DFT results

When Ti$_3$Se$_2$S$_4$ (C2/m) is calculated with hybrid DFT (HSE06), the computed minimum vertical gap between the valence and conduction bands is 0.94 eV.

We ran DFT (r2SCAN) on GdHS$_2$ (P2$_1$/m) and found that its max. atomic moment is 6.97 μ_B, its saturation magnetic polarisation J$_s$ is 0.00 T and its lowest energy among non-FM spin configurations, referenced to FM is -2 meV per magnetic atom.

We ran r²SCAN+rVV10 on Cs$_2$TeI$_2$Cl$_4$ (C2/m) and found that its total magnetic moment per atom is 0.00 μB per atom.

When Hg$_2$CdBr$_6$ (mercury cadmium bromide) (C222) is calculated with r²SCAN+rVV10, the formation energy per atom is -0.65 eV per atom.

We ran DFT (PBEsol) on CaY3ScSi3 (P-31m) and found that its volumetric mass density is 3.92 g/cm3 and its DOS(E$_F$) is 0.69 per eV per atom.

When GeSiO$_4$ (I$\bar{4}$) is calculated with a calculation of effective masses (r²SCAN on HSE06's structure, without spin-orbit coupling), the lowest hole effective mass in any crystal direction is 12.73 m0, the maximum eigenvalue of the hole effective-mass tensor is 14.26 m0, the splitting between the top two valence bands at the VBM is 0.16 eV, the smallest splitting between the lowest and next conduction bands near the conduction band minimum is 3.85 eV and the minimum splitting between the top two valence bands near the VBM is 0.00 eV.

When CaFeO$_2$ (calcium iron oxide) (P$\bar{4}$m2) is calculated with hybrid DFT (HSE06), the computed minimum vertical gap between the valence and conduction bands is 2.18 eV.

We ran DFT (r2SCAN) on intermetallic PaNiSn (F$\bar{4}$3m) and found that its total magnetic moment per atom is 0.28 μB per atom.